Simulation summary

Formula  Symmetry  Case  Functional  Interstitial copper binding energy [eV]  Volume change on inserting one Cu atom [Å^3]  Change in total magnetic moment of the cell on adding one Cu atom [μ_B]
Be<sub>2</sub>Os<sub>3</sub>Ta<sub>3</sub>Si  P-62m, #189  interstitial copper atom  DFT (r2SCAN)  -3.04  16.0  0.00